Computed values

Na2OsO4 in P-62m, -2.4% biaxial strain in the (0001) plane
functional: MACE-MPA-0 (machine-learned potential)
E_strain: 5.657 meV atom⁻¹
average in-plane normal stress (+ tensile, − compressive): -3.139 GPa

BiAsSb6Se12 in No. 6, -1% (001) biaxial strain
functional: PBE+D3(BJ)
E_strain: 1.540 meV atom⁻¹
average in-plane normal stress (+ tensile, − compressive): -0.942 GPa

CdZnAl4O8 in No. 216, +4.5% [110] uniaxial strain
functional: MACE-MPA-0 (machine-learned potential)
E_strain: 12.55 meV atom⁻¹
longitudinal stress in uniaxial tension (+) or compression (−): 8.673 GPa

calcium dichloride, 2D sheet, uniaxial strain ε_yy = +1.5%, y in-plane and ⊥ shortest lattice vector
functional: LDA
E_strain: 0.802 meV atom⁻¹
uniaxial stress (tension positive): 0.377 N/m

Ta3Nb4N7 in No. 139, -2% (001) biaxial strain
functional: MACE-MPA-0 (machine-learned potential)
E_strain: 13.82 meV atom⁻¹
average in-plane normal stress (+ tensile, − compressive): -10.57 GPa

Sc4AlN5 in Immm, +2.4% biaxial strain in the (010) plane
functional: PET-MAD-S 1.6 (machine-learned potential)
E_strain: 16.73 meV atom⁻¹
average in-plane normal stress (+ tensile, − compressive): 9.743 GPa

InAuS3 in No. 9, +0.75% (001) biaxial strain
functional: PET-OMAD-S (machine-learned potential)
E_strain: 0.353 meV atom⁻¹
average in-plane normal stress (+ tensile, − compressive): 0.320 GPa

4H diamond (carbon) in No. 194, under uniaxial strain of +1.6% in the [0001] direction, other dimensions fixed
functional: PBEsol
E_strain: 5.415 meV atom⁻¹
longitudinal stress in uniaxial tension (+) or compression (−): 19.33 GPa

potassium fluoride in No. 225, +2% [001] uniaxial strain
functional: r2SCAN+D3(BJ)-ATM
E_strain: 1.650 meV atom⁻¹
longitudinal stress in uniaxial tension (+) or compression (−): 1.368 GPa

HfZrTi2Ge4Si4 in No. 5, -1.2% [100] uniaxial strain
functional: CHGNet 0.3.0 (machine-learned potential)
E_strain: 0.899 meV atom⁻¹
longitudinal stress in uniaxial tension (+) or compression (−): -1.516 GPa

HfTi2N3 in No. 12, -1.5% (001) biaxial strain
functional: PET-OMat-S (machine-learned potential)
E_strain: 7.119 meV atom⁻¹
average in-plane normal stress (+ tensile, − compressive): -7.434 GPa

H2CdO2, sheet, +2% biaxial strain in its plane
functional: PBEsol
E_strain: 2.957 meV atom⁻¹
avg. in-plane σ_2D (tension > 0): 1.301 N/m

PbLi2Sn in No. 225, applied [110]–[001] shear of +3%
functional: MACE-MPA-0 (machine-learned potential)
E_strain: 1.290 meV atom⁻¹
stress in shear: 0.631 GPa

PtPdNi2Si4 in No. 6, +2% biaxial strain parallel to (100), zero out-of-plane strain
functional: CHGNet 0.3.0 (machine-learned potential)
E_strain: 7.261 meV atom⁻¹
average in-plane normal stress (+ tensile, − compressive): 4.233 GPa

AlIn5As6 in No. 8, +1% [010] uniaxial strain
functional: PET-OMAD-S (machine-learned potential)
E_strain: 0.557 meV atom⁻¹
longitudinal stress in uniaxial tension (+) or compression (−): 0.672 GPa

karrooite (magnesium dititanate) in No. 63, +1.5% (001) biaxial strain
functional: PBE
E_strain: 5.308 meV atom⁻¹
average in-plane normal stress (+ tensile, − compressive): 5.041 GPa

zinc tin trioxide in No. 12, +1.5% [001] uniaxial strain
functional: rigid-ion Morse (force field)
E_strain: 1.028 meV atom⁻¹
longitudinal stress in uniaxial tension (+) or compression (−): 1.871 GPa

Co5Ge2Si3 in No. 123, +0.75% (001) biaxial strain
functional: SevenNet-0 (machine-learned potential)
E_strain: 0.850 meV atom⁻¹
average in-plane normal stress (+ tensile, − compressive): 1.605 GPa

In2GeGa2Te5 in No. 160, -1.5% (0001) biaxial strain
functional: PET-OMat-S (machine-learned potential)
E_strain: 3.030 meV atom⁻¹
average in-plane normal stress (+ tensile, − compressive): -1.123 GPa

Al2NP in No. 160, under uniaxial strain of +1.6% in the [1-100] direction, other dimensions fixed
functional: PBEsol
E_strain: 1.751 meV atom⁻¹
longitudinal stress in uniaxial tension (+) or compression (−): 2.631 GPa

Hf2ZrTiO8 in No. 115, +0.8% (001) biaxial strain
functional: PET-OMAD-S (machine-learned potential)
E_strain: 1.473 meV atom⁻¹
average in-plane normal stress (+ tensile, − compressive): 2.221 GPa

elemental sulfur in No. 154, +1.5% [1-100] uniaxial strain
functional: PET-MAD-S 1.6+D3(BJ) (machine-learned potential)
E_strain: 0.162 meV atom⁻¹
longitudinal stress in uniaxial tension (+) or compression (−): 0.132 GPa

Sn3Si in No. 115, +0.8% [110] uniaxial strain
functional: r2SCAN
E_strain: 0.313 meV atom⁻¹
longitudinal stress in uniaxial tension (+) or compression (−): 0.461 GPa

Hf3NbC2N2 in No. 8, -1.5% [001] uniaxial strain
functional: PET-MAD-S 1.6 (machine-learned potential)
E_strain: 2.934 meV atom⁻¹
longitudinal stress in uniaxial tension (+) or compression (−): -5.244 GPa

Fe2CoNi in No. 123, +0.5% (100) biaxial strain
functional: MEAM (force field)
E_strain: 0.129 meV atom⁻¹
average in-plane normal stress (+ tensile, − compressive): 0.365 GPa

YBaCuFeO5 in No. 99, -2.4% (001) biaxial strain
functional: CHGNet 0.3.0 (machine-learned potential)
E_strain: 12.48 meV atom⁻¹
average in-plane normal stress (+ tensile, − compressive): -6.309 GPa

Pb2ZrTiO6 in P4mm, -3% uniaxial strain along [110], other dimensions held
functional: PET-MAD-S 1.6 (machine-learned potential)
E_strain: 9.707 meV atom⁻¹
longitudinal stress in uniaxial tension (+) or compression (−): -7.870 GPa

Ga5AlN6 in No. 156, +1.6% (0001) biaxial strain
functional: GFN1-xTB (tight binding)
E_strain: 4.261 meV atom⁻¹
average in-plane normal stress (+ tensile, − compressive): 3.212 GPa

Hf3TiN4 in No. 12, +0.75% (010) biaxial strain
functional: PET-OMat-S (machine-learned potential)
E_strain: 1.798 meV atom⁻¹
average in-plane normal stress (+ tensile, − compressive): 3.400 GPa

CuGaSSe in No. 9, +2.4% (100) biaxial strain
functional: RPBE
E_strain: 8.659 meV atom⁻¹
average in-plane normal stress (+ tensile, − compressive): 2.470 GPa

silicon(IV) oxide in No. 33, under uniaxial strain of +3% in the [001] direction, other dimensions fixed
functional: Tersoff (force field)
E_strain: 5.194 meV atom⁻¹
longitudinal stress in uniaxial tension (+) or compression (−): 3.573 GPa

HfTaSi4 in No. 22, applied [100]–[010] shear of +1.2%
functional: PET-OMat-S (machine-learned potential)
E_strain: 0.714 meV atom⁻¹
stress in shear: 1.230 GPa